Simulation summary

TaN (space group P-62m), I at a vacancy trap on the N sublattice, I coordinated by 5 Ta and 6 N | r2SCAN+rVV10 on rescaled r2SCAN geometries (remark: not checked against measurements; the small cell strains the interstitial, raising its energy; the small cell strains the trapped impurity, raising its energy) | interstitial I–vacancy binding energy without zero-point correction (positive = attractive): 3.59 eV | zero-point-corrected vacancy binding energy E_bind of interstitial I (ZPE from r2SCAN, positive when binding is favorable): 3.58 eV
TiSi2 (space group Fddd), I at a vacancy trap on the Ti sublattice, I coordinated by 4 Ti and 10 Si, one Si displaced from its lattice site onto the Ti sublattice | r2SCAN+rVV10 on rescaled r2SCAN geometries (remark: not checked against measurements; the small cell strains the interstitial, raising its energy) | interstitial I–vacancy binding energy without zero-point correction (positive = attractive): 2.50 eV | zero-point-corrected vacancy binding energy E_bind of interstitial I (ZPE from r2SCAN, positive when binding is favorable): 2.50 eV